Calculated properties

H2La (space group Fm-3m), on the lattice of LuH2 by DFT-PBEsol => lowest optical phonon at the zone centre (negative if imaginary) 1238 cm⁻¹
PtS4Sn (space group P3m1), -0.8% biaxial strain in the (0001) plane by PBE+D3(BJ) => lowest optical phonon at the zone centre (negative if imaginary) 28.69 cm⁻¹, mean electronic relative permittivity 10.66, long-wavelength refractive index (mean over directions) 3.265
tetragonal perovskite BaO3Ti, +3% biaxial strain in the (110) plane by DFT-PBE => lowest optical phonon at the zone centre (negative if imaginary) -185.6 cm⁻¹
ordered SnS1.75Se0.25 (space group R3m) by PET-OMAD-S+D3(BJ) (machine-learned potential) => lowest optical phonon at the zone centre (negative if imaginary) 53.72 cm⁻¹
AuNa (space group Fd-3m) by DFT-PBEsol => lowest optical phonon at the zone centre (negative if imaginary) 85.22 cm⁻¹
AlGaInP3 (space group P3m1), +4.5% shear strain between [0001] and [11-20] by DFT-PBE => lowest optical phonon at the zone centre (negative if imaginary) 58.79 cm⁻¹
cubic Cl2Sr, -1% biaxial strain in the (001) plane by r²SCAN+D3(BJ)-ATM => lowest optical phonon at the zone centre (negative if imaginary) 149.6 cm⁻¹, mean electronic relative permittivity 2.807, long-wavelength refractive index (mean over directions) 1.675, birefringence (extraordinary less ordinary index) 0.003 [expt.: unstrained Cl2Sr (Fm-3m): refractive index = 1.6; unstrained Cl2Sr (fluorite, Fm-3m): electronic permittivity = 2.72]
ordered Ti0.5Hf0.5O2 (space group F-43m) by DFT-PBEsol => lowest optical phonon at the zone centre (negative if imaginary) 42.08 cm⁻¹, mean electronic relative permittivity 2.711
Cd2S3SeZn2 (space group P3m1), +1.5% biaxial strain in the (0001) plane by Stillinger-Weber (force field) => lowest optical phonon at the zone centre (negative if imaginary) 58.99 cm⁻¹
ZrSi5C3Ge3 (space group P3m1) by PET-OMat-S (machine-learned potential) => lowest optical phonon at the zone centre (negative if imaginary) -60.35 cm⁻¹
GeSSe (space group P3m1) by PBE+D3(BJ) => lowest optical phonon at the zone centre (negative if imaginary) 143.0 cm⁻¹
MoCoNiSi6 (space group I4mm) by SevenNet-l3i5 (machine-learned potential) => lowest optical phonon at the zone centre (negative if imaginary) 122.8 cm⁻¹